Computed values

Co2HfIn in P4/mmm by r2SCAN => In 5p electron count per atom (filled states) 2.5, centroid of the occupied In 5p PDOS (EF = 0) -3.42 eV
Cs3AuBrF in P21/m by r2SCAN+rVV10 => F 2p electron count per atom (filled states) 5.8, occupied F 2p band center relative to the valence band maximum -1.54 eV
AgNiCl2F3 in C2/c by r2SCAN+U => Ag 4d electron count per atom (filled states) 9.1, occupied Ag 4d band center relative to the valence band maximum -3.84 eV, Ni 3d electron count per atom (filled states) 8.1, occupied Ni 3d band center relative to the valence band maximum -2.41 eV, Cl 3p electron count per atom (filled states) 5.4, occupied Cl 3p band center relative to the valence band maximum -1.83 eV
Ag2Hf3OF12 in R-3m by r2SCAN => Ag 4d electron count per atom (filled states) 10, occupied Ag 4d band center relative to the valence band maximum -0.67 eV, Hf 5d electron count per atom (filled states) 1.4, occupied Hf 5d band center relative to the valence band maximum -5.29 eV, O 2p electron count per atom (filled states) 4.9, occupied O 2p band center relative to the valence band maximum -3.11 eV
Y(SeO3)F in P21/m by r2SCAN => Y 4d electron count per atom (filled states) 1.1, occupied Y 4d band center relative to the valence band maximum -3.54 eV, Se 4p electron count per atom (filled states) 2.1, occupied Se 4p band center relative to the valence band maximum -4.74 eV, O 2p electron count per atom (filled states) 4.9, occupied O 2p band center relative to the valence band maximum -2.56 eV
K2GeSeS2 in P-1 by r2SCAN+rVV10 => K 3p electron count per atom (filled states) 6.0, occupied K 3p band center relative to the valence band maximum -12.79 eV, Ge 4s electron count per atom (filled states) 1.2, occupied Ge 4s band center relative to the valence band maximum -9.45 eV, Ge 4p electron count per atom (filled states) 2.2, Se 4p electron count per atom (filled states) 4.9
LiPmPtSn in F-43m by r2SCAN => Sn 5p electron count per atom (filled states) 3.1, occupied Sn 5p band center relative to the valence band maximum -2.47 eV
LaIrIn4 in Cmcm by r2SCAN => La 5d electron count per atom (filled states) 2.2, centroid of the occupied La 5d PDOS (EF = 0) -2.30 eV, La 4f electron count per atom (filled states) 0.2, centroid of the occupied La 4f PDOS (EF = 0) -1.41 eV, Ir 5d electron count per atom (filled states) 8.1, centroid of the occupied Ir 5d PDOS (EF = 0) -2.44 eV